Task: estimate the DFT (LDA) result for HfZrAlN3 (P3m1).
Answer: formation energy -1.92 eV/atom

Q: What does RPBE give for Sb (antimony) (Pm-3m)?
A: The mean Fermi velocity is 15.35 10⁵ m/s.

Task: estimate the DFT-PBE result for InGaCuO4 (R3m).
Answer: volume 12.1 Å³/atom

Task: estimate the DFT-PBEsol result for AgPd2AuSb2 (P3m1).
Answer: volume 18.2 Å³/atom

Task: estimate the DFT-PBEsol result for AlCoPtNi (Pmmm) (+1% uniaxial strain along [001]).
Answer: computed band gap 0.00 eV

Task: estimate the r2SCAN+SOC result for TaP (tantalum phosphide) (P-6m2).
Answer: volume 15.8 Å³/atom

Q: What does PET-OMAD-S+D3(BJ) (machine-learned potential) give for ordered SnS1.5Se0.5 (P3m1) (+1.5% biaxial strain in the (0001) plane)?
A: The energy relative to the unstrained cell is 4.184 meV/atom and the mean in-plane stress, positive in tension is 1.976 GPa.

Task: estimate the GFN1-xTB (tight binding) result for PbSi3C2Ge2 (Cmm2) (-1% uniaxial strain along [001]).
Answer: volume 17.2 Å³/atom